First-principles data

We ran RPBE on Bi diffusion within the Σ5 symmetric tilt grain boundary with (310) boundary plane and [001] tilt axis in fcc Cu (remark: the same calculation in r2SCAN missed its lab check; may depend on the cell's width) and found that its segregation energy referenced to the solute's lowest-energy site in bulk Cu (negative values favor segregation) is -1.45 eV.